{"compound": "CaTe2", "space_group": "I4/mcm", "method": "DFT (r2SCAN)", "remark": "without LO-TO splitting", "highest zone-center phonon [cm⁻¹]": 183}